Calculated properties

Task: estimate the PBEsol result for neutral Va_{W} in hexagonal tungsten disilicide (27 atoms/cell).
Answer: mean outward shift of the defect site's first shell of neighbours -0.060 Å and largest shift of a host atom 0.124 Å

Q: What does PBEsol give for neutral Va_{C} (site 5 of 6) in SnSi5C6 [P3m1] (48 atoms/cell)?
A: The mean outward shift of the defect site's first shell of neighbours is 0.009 Å and the largest shift of a host atom is 0.140 Å.

Q: What does PBEsol give for a neutral Be-on-Si antisite in ZrBeSi [P63/mmc] (24-atom cell)?
A: The mean outward shift of the defect site's first shell of neighbours is -0.070 Å and the largest shift of a host atom is 0.070 Å.

Q: What does PBE give for a neutral P vacancy in LiBeP [P4/nmm] (48-atom cell)?
A: The mean outward shift of the defect site's first shell of neighbours is -0.008 Å and the largest shift of a host atom is 0.153 Å.

Task: estimate the PBEsol result for neutral Va_{Si} (site 1 of 3) in ordered Ge0.125Si0.875 [R3] (32 atoms/cell).
Answer: mean outward shift of the defect site's first shell of neighbours -0.410 Å and largest shift of a host atom 1.049 Å

Q: What does PBEsol give for neutral Va_{N} in β-Zr2N2S (30 atoms/cell)?
A: The mean outward shift of the defect site's first shell of neighbours is 0.052 Å and the largest shift of a host atom is 0.094 Å.

Q: What does r2SCAN give for neutral Si_{Sn} in Sn2GeSiO8 [C2/m] (36 atoms/cell)?
A: The mean outward shift of the defect site's first shell of neighbours is -0.192 Å and the largest shift of a host atom is 0.225 Å.

Q: What does PBEsol give for a neutral Sb vacancy (next to 4 Ni and 8 Pt) in Pt3Ni3Sb2 [P-4m2] (32-atom cell)?
A: The mean outward shift of the defect site's first shell of neighbours is -0.063 Å and the largest shift of a host atom is 0.083 Å.